Calculated properties

| Formula | System | Functional | Remark | Relaxed depth of the Cl that stays below the host's highest atom, negative above it [Å] | Broken-bond count in the slab among the atoms that remain, after relaxation | Number of bonds newly made in the slab between the atoms left, after relaxation |
|---|---|---|---|---|---|---|
| rearranged form of bare β-Si3N4(0001) | one impact of a neutral 25 eV Cl atom, incident along the normal, aimed at a point 0.1 Å from the highest Si atom, on a line that passes 0.10 Å from Si 0.6 Å below the top and 1.66 Å from N at the top, slab at 0 K | PBEsol molecular dynamics | not checked against measurements; one trajectory, not a mean | -1.7 | 7 | 7 |